Simulation summary

Task: estimate the DFT (r2SCAN) result for orthorhombic intermetallic Sc₆RuGa₅ (Cmmm).
Answer: elastic constant (C11) 182 GPa, elastic constant (C12) 22.7 GPa, elastic constant (C13) 82.8 GPa, elastic constant (C22) 187 GPa, elastic constant (C23) 79.4 GPa and elastic constant (C33) 125 GPa